Task: estimate the r2SCAN+rVV10 result for the ligand transfer F* + Zn(C2H5)2 → C2H5* + ZnF(C2H5), which hands C2H5 to a top Hf atom (originally bonded to 6 F) on (100) facet of HfF4 (surface unit cell of 1.52 nm²).
Answer: d(C–Hf) of the new bond in the product 2.15 Å